At the r²SCAN level, an In atom (neighbours O at 2.10, 2.15, 2.15, 2.18 and 2.19 Å; nearest metal Zn at 2.92 Å; 4.38 Å from the defect) at an O vacancy (charge +1; the missing O was bonded to 3 In; nearest metals In at 1.8 Å, In at 2.0 Å, In at 2.2 Å, Zn at 3.2 Å and Zn at 3.4 Å) in low-density a-InGaZnO4 model with ρ = 4.75 g·cm⁻³ (remark: a learned potential made the glass; this form is never the stable one in HSE06) shows a net s spin on the atom (in its PAW sphere) of 0.004 electrons, a net p spin on the atom (in its PAW sphere) of 0.000 electrons and a net d spin on the atom (in its PAW sphere) of 0.001 electrons.
According to HSE06 on r2SCAN geometries, an O atom (neighbours Ga at 1.85 Å (which has 4 O), Ga at 1.87 Å (5 O), Ga at 2.20 Å (5 O); 2.36 Å from the defect) at interstitial H (charge 0; as H on metal; nearest metals Zn at 2.0 Å, Ga at 2.1 Å, Ga at 2.6 Å, Ga at 2.9 Å and Ga at 3.2 Å) in amorphous In-Ga-Zn oxide (In:Ga:Zn = 1:4:1) (remark: a learned potential made the glass; this form is never the stable one in HSE06) has a net s spin on the atom (in its PAW sphere) of 0.002 electrons and a net p spin on the atom (in its PAW sphere) of 0.048 electrons.
According to HSE06 on r2SCAN geometries, a Ga atom (neighbours O at 1.88, 1.88 and 1.92 Å; H at 1.66 Å; nearest metal In at 2.96 Å; 1.66 Å from the defect) at an O vacancy holding one H (charge 0; as H on metal; the missing O was bonded to 2 In, 1 Ga and 1 Zn; nearest metals Ga at 1.9 Å, In at 2.4 Å, Zn at 2.5 Å, In at 2.6 Å and In at 3.6 Å) in In-Ga-Zn oxide (amorphous, 3:2:1 metal atomic ratio) (remark: a learned potential made the glass; it may ionize in a larger cell; this form is never the stable one in HSE06) has a net s spin on the atom (in its PAW sphere) of -0.003 electrons, a net p spin on the atom (in its PAW sphere) of 0.016 electrons and a net d spin on the atom (in its PAW sphere) of 0.015 electrons.
At the r²SCAN level, an H atom (nearest O at 0.996 and 2.70 Å; its O has Ga at 1.91 Å (which has 5 O), Ga at 2.02 Å (6 O), Ga at 2.33 Å (5 O)) at interstitial H (charge 0; as a hydroxyl; nearest metals Ga at 2.1 Å, Ga at 2.5 Å, Ga at 2.6 Å, Ga at 3.0 Å and Ga at 3.0 Å) in amorphous Ga2O3 (remark: a learned potential made the glass; it may ionize in a larger cell; this form is never the stable one in HSE06) shows a net s spin on the atom (in its PAW sphere) of 0.001 electrons.
According to LAK on r2SCAN geometries, an O atom (neighbours In at 2.16 Å (which has 6 O), In at 2.16 Å (4 O), In at 2.19 Å (5 O), In at 2.34 Å (6 O); 3.25 Å from the defect) at an O vacancy (charge +1; the missing O was bonded to 1 In and 3 Zn; nearest metals In at 2.1 Å, Zn at 2.2 Å, Zn at 2.5 Å, Zn at 2.7 Å and Zn at 3.3 Å) in In-Ga-Zn oxide (amorphous, 3:1:1 metal atomic ratio) (remark: a learned potential made the glass; it may ionize in a larger cell; this form is never the stable one in HSE06) has a net s spin on the atom (in its PAW sphere) of 0.008 electrons and a net p spin on the atom (in its PAW sphere) of 0.040 electrons.
At the HSE06 on r2SCAN geometries level, a Zn atom (neighbours O at 1.98, 1.99, 2.03, 2.07 and 2.20 Å; nearest metal Zn at 2.78 Å; 4.38 Å from the defect) at interstitial H (charge 0; as H on metal; nearest metals Zn at 1.7 Å, Zn at 1.8 Å, Zn at 2.5 Å, Zn at 3.1 Å and In at 3.3 Å) in amorphous In-Zn-O with In:Zn = 1:2 (remark: a learned potential made the glass; the structure isn't a minimum in HSE06; this form is never the stable one in HSE06) shows a net s spin on the atom (in its PAW sphere) of -0.003 electrons, a net p spin on the atom (in its PAW sphere) of 0.004 electrons and a net d spin on the atom (in its PAW sphere) of 0.017 electrons.
At the HSE06 on r2SCAN geometries level, an O atom (neighbours Ga at 1.85 Å (which has 4 O), Ga at 1.86 Å (3 O), In at 2.13 Å (6 O); 2.84 Å from the defect) at an O vacancy (charge +1; the missing O was bonded to 1 Ga and 3 Zn; nearest metals Ga at 1.6 Å, Zn at 2.0 Å, Zn at 2.1 Å, Zn at 2.3 Å and Zn at 3.3 Å) in In-Ga-Zn oxide (amorphous, 1:1:2 metal atomic ratio) (remark: a learned potential made the glass; this form is never the stable one in HSE06) shows a net s spin on the atom (in its PAW sphere) of 0.004 electrons and a net p spin on the atom (in its PAW sphere) of 0.047 electrons.
According to r²SCAN, an O atom (neighbours Zn at 1.95 Å (which has 4 O), Zn at 2.03 Å (4 O), Zn at 2.04 Å (3 O), Zn at 2.19 Å (5 O); 2.46 Å from the defect) with the most spin in its sphere at interstitial H (charge 0; as H on metal; nearest metals Zn at 1.7 Å, Zn at 1.8 Å, Zn at 2.1 Å, Ga at 3.3 Å and Ga at 3.5 Å) in amorphous Ga-Zn-O with Ga:Zn = 2:1 (remark: a learned potential made the glass; this form is never the stable one in HSE06) has a net s spin on the atom (in its PAW sphere) of 0.004 electrons and a net p spin on the atom (in its PAW sphere) of 0.229 electrons.
According to LAK on r2SCAN geometries, a Ga atom (neighbours O at 1.82, 1.85 and 1.86 Å; nearest metal Zn at 2.97 Å; 2.07 Å from the defect) with the most spin in its sphere at an O vacancy holding two H (charge +1; as one H on metal and a hydroxyl; the missing O was bonded to 2 Ga and 2 Zn; nearest metals Zn at 1.7 Å, Ga at 1.9 Å, Ga at 2.3 Å, Zn at 2.5 Å and Ga at 3.4 Å) in In-Ga-Zn oxide (amorphous, 1:3:2 metal atomic ratio) (remark: a learned potential made the glass; it may ionize in a larger cell; this form is never the stable one in HSE06) has a net s spin on the atom (in its PAW sphere) of 0.066 electrons, a net p spin on the atom (in its PAW sphere) of 0.081 electrons and a net d spin on the atom (in its PAW sphere) of 0.016 electrons.
According to r²SCAN, a Zn atom (neighbours O at 1.89, 1.90 and 2.12 Å; nearest metal In at 2.88 Å; 1.79 Å from the defect) at an O vacancy (charge +1; the missing O was bonded to 1 In and 2 Zn; nearest metals Zn at 1.8 Å, In at 2.0 Å, Zn at 2.3 Å, In at 3.1 Å and In at 3.6 Å) in amorphous In-Zn-O with In:Zn = 5:1 (remark: a learned potential made the glass; it may ionize in a larger cell; this form is never the stable one in HSE06) has a net s spin on the atom (in its PAW sphere) of 0.048 electrons, a net p spin on the atom (in its PAW sphere) of 0.053 electrons and a net d spin on the atom (in its PAW sphere) of 0.007 electrons.
According to LAK on r2SCAN geometries, an O atom (neighbours Ga at 1.81 Å (which has 4 O), Ga at 1.82 Å (3 O), Zn at 2.00 Å (5 O); 3.13 Å from the defect) at an O vacancy (charge +1; the missing O was bonded to 2 Ga and 1 Zn; nearest metals Ga at 1.9 Å, Zn at 2.2 Å, Ga at 2.9 Å, Ga at 3.0 Å and Ga at 3.6 Å) in amorphous Ga-Zn-O with Ga:Zn = 1:1 (remark: a learned potential made the glass; this form is never the stable one in HSE06) has a net s spin on the atom (in its PAW sphere) of 0.005 electrons and a net p spin on the atom (in its PAW sphere) of 0.089 electrons.
According to r²SCAN, an O atom (neighbours In at 2.03 Å (which has 4 O), In at 2.07 Å (5 O), In at 2.20 Å (6 O); 2.48 Å from the defect) at an O vacancy (charge +1; the missing O was bonded to 2 In and 1 Ga; nearest metals Ga at 1.8 Å, In at 2.1 Å, In at 2.7 Å, In at 2.9 Å and In at 3.7 Å) in amorphous In-Ga-O with In:Ga = 3:1 (remark: a learned potential made the glass; this form is never the stable one in HSE06) has a net s spin on the atom (in its PAW sphere) of 0.003 electrons and a net p spin on the atom (in its PAW sphere) of 0.045 electrons.